The Pt-N complex (substitutional Pt and off-center substitutional N on two Ni sites) in nickel monosilicide in Pnma (MnP type structure, 96-site supercell, 3.27 Å apart, on lattice sites 2.69 Å apart, sharing 1 host neighbour, N beside 3 Si and 1 Ni) was studied in r²SCAN, where its shortest N-Si distance equals 1.80 Å and its displacement of N off the lattice site equals 1.03 Å.
Within r²SCAN with half a core hole, an O atom (neighbours Zn at 1.98 Å (which has 5 O), In at 2.06 Å (5 O), In at 2.24 Å (6 O)) in amorphous In-Zn-O with In:Zn = 2:1 (defect-free, quenched sample 3, 1 eV broadening, energy scale calibrated to ZnO's measured peak) (remark: such values missed their lab check; a learned potential made the glass) is found to have an onset of the O K-edge absorption (where the cross-section reaches 0.25 Mb) of 530.86 eV, a centroid of the O K-edge absorption (over 528 to 548 eV) of 538.10 eV, a peak energy of the O K-edge absorption (1st of 3 peaks) of 534.0 eV, a peak energy of the O K-edge absorption (2nd of 3 peaks) of 535.5 eV and a peak energy of the O K-edge absorption (3rd of 3 peaks) of 538.2 eV.